compound; space group; system; functional; result
Bi3SbSn4O14; R-3m; -; DFT-PBE; "density 7.789 g/cm³; average distance from each atom to its closest neighbor 2.150 Å; unit-cell edge length a 7.589 Å; unit-cell parameter c 18.56 Å; mean nearest-neighbour (NN) distance of bismuth for a coordination number of 8 2.545 Å; mean nearest-neighbour (NN) distance of antimony for a coordination number of 8 2.521 Å"
rhombohedral Ga4As3Sb; R3m; Si_Ga center (site 1 of 4), x_Si = 25%; WC; calculated occupied-unoccupied gap 0.000 eV
L12 PtAu3; Pm-3m; (111) surface, 7.0 Å film; DFT-PBE; surface energy per unit area 1.2 J m⁻²
trigonal NiCuSb2; P-3m1; -; DFT-PBEsol; "near-Fermi-level density of states (DOS, window half-width ≈ 0.2 eV) 0.385 states/eV per atom; average Fermi velocity 7.337 10⁵ m/s"